First-principles data

Q: What does DFT-r2SCAN give for PtNb2 [P42/mnm]?
A: The average vacancy-set energy is 2.06 eV.

Q: What does DFT-PBEsol give for CdDy4 [I4/mmm]?
A: The average vacancy-set energy is 1.68 eV.

Task: estimate the DFT-r2SCAN result for Ti2CuSi2 [P4/mbm].
Answer: average vacancy-set energy 1.50 eV

Task: estimate the DFT-r2SCAN result for Sn2Al2Ba3 [Immm].
Answer: average vacancy-set energy 1.61 eV